Calculated properties

When Y$_{2}$TeSe$_{2}$ in Immm, No. 71 is calculated with r²SCAN+rVV10, the lattice thermal conductivity along the most conductive direction at 300 K (BTE, r2SCAN) is 5.91 W m-1 K-1.
We ran r²SCAN on MgCdSe2 in P-4m2 and found that its lattice thermal conductivity along the most conductive direction at 300 K (BTE, r2SCAN) is 8.04 W m-1 K-1.
We ran r²SCAN on ordered Cd$_{0.5}$Zn$_{0.5}$Te in I-42d, No. 122 and found that its lattice thermal conductivity along the most conductive direction at 300 K (BTE, r2SCAN) is 5.62 W m-1 K-1.
When Bi$_{3}$InS$_{6}$ in P2$_{1}$/m, No. 11 (temperature: 300) is calculated with r²SCAN, the lattice thermal conductivity along the most conductive direction at 300 K (BTE, r2SCAN) is 1.55 W m-1 K-1, the average LTC at 300 K excluding isotope scattering, from r2SCAN Boltzmann transport calculations is 0.92 W m-1 K-1, the r2SCAN BTE 4ph share of heat-carrying phonon scattering at T = 300 K is 10.9 %, the r2SCAN BTE mean free path Λ$_{50}$ at 50% thermal conductivity accumulation at 300 K is 11.9 nm, the κ$_{ph}$,a (300 K, r2SCAN BTE) is 0.74 W m-1 K-1 and the component of the lattice thermal conductivity tensor along b at 300 K (DFT-r2SCAN, BTE) is 1.55 W m-1 K-1.
We ran r²SCAN+rVV10 on antimony oxysulfide in P-1, No. 2 and found that its lattice thermal conductivity along the most conductive direction at 300 K (BTE, r2SCAN) is 4.30 W m-1 K-1.
When ordered Ga$_{0.5}$Al$_{0.5}$Sb in I-42d, No. 122 (temperature: 300) is calculated with r²SCAN, the lattice thermal conductivity along the most conductive direction at 300 K (BTE, r2SCAN) is 43.88 W m-1 K-1, the average LTC at 300 K excluding isotope scattering, from r2SCAN Boltzmann transport calculations is 43.66 W m-1 K-1, the r2SCAN BTE 4ph share of heat-carrying phonon scattering at T = 300 K is 16.2 %, the r2SCAN BTE mean free path Λ$_{50}$ at 50% thermal conductivity accumulation at 300 K is 1311.7 nm, the κ$_{ph}$,a (300 K, r2SCAN BTE) is 43.88 W m-1 K-1 and the component of the lattice thermal conductivity tensor along b at 300 K (DFT-r2SCAN, BTE) is 43.88 W m-1 K-1.
We ran r²SCAN on Sc$_{4}$Ga$_{4}$O$_{11}$ in P1, No. 1 and found that its lattice thermal conductivity along the most conductive direction at 300 K (BTE, r2SCAN) is 3.10 W m-1 K-1.
We ran r²SCAN+rVV10 on Ag$_{2}$In$_{2}$GeS$_{6}$ in Cc, No. 9 and found that its lattice thermal conductivity along the most conductive direction at 300 K (BTE, r2SCAN) is 0.79 W m-1 K-1.